Compound  Case  Theory  Remark  Result
hydroxylated (-111) surface of monoclinic HfO2, bearing 2.3 terminal and 2.3 bridging OH groups per square nanometre  reaction O-Hf(NEtMe)3* → O-HfH(NEtMe)2* + MeN=CHMe (β-hydride elimination; following O-H* + Hf(NEtMe)4 → O-Hf(NEtMe)3* + HNEtMe; the grafted Hf is bonded to two O of the surface), 1.31 nm² cell  RPBE//r2SCAN+rVV10  not checked against measurements  ΔE_rxn (separated products) 1.33 eV; reaction energy to separated products at the most favourable site found 0.45 eV; pre-desorption reaction energy (to adsorbed products) 1.76 eV; desorption energy of the gas-phase product -0.42 eV
CH3C(CH)CHC(C)CH2* + O* -> CH3C(C)CHC(C)CH2* + OH* on Ru (10-15)  -  rev-vdW-DF2  not checked against measurements  ΔrE for separately adsorbed species -0.56 eV
amorphous SiO2 with 4.1 OH per nm²  reaction O-H* + (O)2BCl* → (O)3B* + HCl (later ligand exchange; following O-H* + BCl3 → O-BCl2* + HCl and then O-H* + O-BCl2* → (O)2BCl* + HCl; the grafted B is bonded to two O of the surface), 1.45 nm² cell  ωB97M-V//r2SCAN+rVV10 with a CCSD(T) cluster correction  not checked against measurements; may be largely strain; one patch of a glass that a learned potential made  ΔE_rxn (separated products) 1.48 eV; pre-desorption reaction energy (to adsorbed products) 1.24 eV; desorption energy of the gas-phase product 0.24 eV
the reaction AlH3I* + TiI3* → TiHI3* + AlH2I* on Al-terminated Al3Ti(110)  -  rev-vdW-DF2  this method puts whole depositions too far uphill  ΔrE for separately adsorbed species -0.37 eV